DFT results

Task: estimate the AM05 result for ZrMnNi6 (space group P4/mmm) (remark: doubtful: it includes the strain energy of another functional's geometry).
Answer: E_f -0.24 eV per atom

Q: What does PET-OMat-S (machine-learned potential) give for Co2Ag2Sn3 (space group No. 38)?
A: The E_f is 0.24 eV per atom.

Task: estimate the BEEF-vdW result for ordered Cs0.5Na2.5As (space group No. 71).
Answer: E_f -0.39 eV per atom

Q: What does DFT (r2SCAN) give for Ti4PdCu (space group I422)?
A: The E_f is -0.16 eV per atom.